rhombohedral IrV<sub>2</sub>C(11-20) slab [R3m, #160], 5.6 Å thin film by HSEsol (remark: doubtful: it includes the strain energy of another functional's geometry) -> surface energy σ 3.68 J m-2
CsAg3Se2 [C2/m], (100) surface, 22.8 Å film by r2SCAN -> surface energy σ 0.45 J m-2
tetragonal Fe<sub>2</sub>YbGe<sub>2</sub>(100) slab [I4/mmm, #139], 7.7 Å thin film by r2SCAN (remark: doubtful: it includes the strain energy of another functional's geometry) -> surface energy σ 1.43 J m-2
tetragonal Al<sub>6</sub>Cu(101) slab [I4/mmm, #139], 8.4 Å thin film by PBEsol -> surface energy σ 1.23 J m-2
Sr3Al2Sn2 [Immm], (100) surface, 11.1 Å film by HSE12s (remark: doubtful: it includes the strain energy of another functional's geometry) -> surface energy σ 0.90 J m-2
rhombohedral Pb<sub>3</sub>Mg<sub>2</sub>S<sub>3</sub>Se<sub>2</sub>(11-20) slab [R-3m, #166], 6.0 Å thin film by HSE06 -> surface energy σ 0.53 J m-2
orthorhombic GaBiO<sub>3</sub>(010) slab [Pmc2<sub>1</sub>, #26], 5.9 Å thin film by HISS (remark: doubtful: it includes the strain energy of another functional's geometry) -> surface energy σ 1.13 J m-2
rhombohedral HgNa<sub>2</sub>K<sub>2</sub>As<sub>2</sub>(11-20) slab [R-3m, #166], 10.6 Å thin film by r2SCAN -> surface energy σ 0.29 J m-2
orthorhombic Zr<sub>6</sub>NO<sub>2</sub>(001) slab [Pnnm, #58], 4.9 Å thin film by HSE06 (remark: doubtful: it includes the strain energy of another functional's geometry) -> surface energy σ 1.74 J m-2
monoclinic VNb<sub>5</sub>(110) slab [C2/m, #12], 9.2 Å thin film by HSE06 (remark: doubtful: it includes the strain energy of another functional's geometry) -> surface energy σ 2.47 J m-2
tetragonal MoVTa<sub>4</sub>(101) slab [P4/mmm, #123], 12.1 Å thin film by PET-MAD-S 1.6 (machine-learned potential) -> surface energy σ 3.09 J m-2
hexagonal Al<sub>2</sub>In<sub>3</sub>Ti<sub>3</sub>(10-10) slab [P-62m, #189], 12.8 Å thin film by HSE06 (remark: doubtful: it includes the strain energy of another functional's geometry) -> surface energy σ 1.38 J m-2
tetragonal Cu<sub>2</sub>STe(110) slab [I-42d, #122], 3.9 Å thin film by LDA -> surface energy σ 0.57 J m-2
HfSe [I41md], (100) surface, 8.8 Å film by PBEsol -> surface energy σ 1.60 J m-2
LaHf2Ir2 [I4/mmm], (100) surface, 4.5 Å film by LDA (remark: doubtful: it includes the strain energy of another functional's geometry) -> surface energy σ 1.70 J m-2
monoclinic Al<sub>7</sub>Cu<sub>2</sub>Ca<sub>3</sub>(100) slab [C2/m, #12], 9.0 Å thin film by PBEsol -> surface energy σ 1.11 J m-2
orthorhombic ZnAg<sub>6</sub>Au<sub>5</sub>(001) slab [Immm, #71], 18.1 Å thin film by PET-OMat-S (machine-learned potential) -> surface energy σ 0.82 J m-2
tetragonal In<sub>6</sub>Pd<sub>4</sub>Sr(100) slab [I-42m, #121], 10.5 Å thin film by HSE06 (remark: doubtful: it includes the strain energy of another functional's geometry) -> surface energy σ 1.12 J m-2
orthorhombic IrGeP(110) slab [Pmn2<sub>1</sub>, #31], 10.1 Å thin film by HISS -> surface energy σ 1.68 J m-2
PtPd [P-6m2], (11-20) surface, 4.1 Å film by r2SCAN+SOC (remark: doubtful: it includes the strain energy of another functional's geometry) -> surface energy σ 1.98 J m-2
orthorhombic Co<sub>5</sub>FeMn<sub>6</sub>(001) slab [Immm, #71], 5.9 Å thin film by PBEsol -> surface energy σ 2.83 J m-2
tetragonal Be<sub>2</sub>RaP<sub>2</sub>(100) slab [I4/mmm, #139], 9.4 Å thin film by HISS (remark: doubtful: it includes the strain energy of another functional's geometry) -> surface energy σ 0.91 J m-2
trigonal SnGa<sub>2</sub>Co<sub>2</sub>(0001) slab [P-3m1, #164], 9.7 Å thin film by r2SCAN+rVV10 -> surface energy σ 1.81 J m-2
tetragonal Be<sub>2</sub>BaN<sub>2</sub>(101) slab [I4/mcm, #140], 7.0 Å thin film by HSE06 -> surface energy σ 1.05 J m-2
monoclinic Bi<sub>2</sub>In<sub>3</sub>Sr<sub>2</sub>(110) slab [C2/m, #12], 9.5 Å thin film by optB88-vdW (remark: doubtful: it includes the strain energy of another functional's geometry) -> surface energy σ 0.48 J m-2
tetragonal Ni<sub>5</sub>Ir<sub>4</sub>(110) slab [I4/mmm, #139], 5.5 Å thin film by HSE06 (remark: doubtful: it includes the strain energy of another functional's geometry) -> surface energy σ 2.72 J m-2
rhombohedral ZnLa<sub>3</sub>N(11-20) slab [R-3c, #167], 7.0 Å thin film by HSE06 (remark: doubtful: it includes the strain energy of another functional's geometry) -> surface energy σ 0.90 J m-2
cubic HgMnRb<sub>2</sub>Cl<sub>6</sub>(100) slab [Fm-3m, #225], 7.2 Å thin film by HISS (remark: not the ground state; doubtful: it includes the strain energy of another functional's geometry) -> surface energy σ 0.67 J m-2
monoclinic NaO<sub>2</sub>Cl(100) slab [C2/c, #15], 11.6 Å thin film by SevenNet-0 (machine-learned potential) -> surface energy σ 0.19 J m-2
tetragonal Ni<sub>2</sub>La<sub>2</sub>O<sub>5</sub>(110) slab [P4<sub>2</sub>/m, #84], 9.3 Å thin film by r2SCAN -> surface energy σ 1.30 J m-2
hexagonal ZnPdY(10-10) slab [P-62m, #189], 12.5 Å thin film by r2SCAN -> surface energy σ 1.43 J m-2
orthorhombic Ni<sub>3</sub>CoFe(001) slab [Cmcm, #63], 5.2 Å thin film by MEAM (force field) -> surface energy σ 2.09 J m-2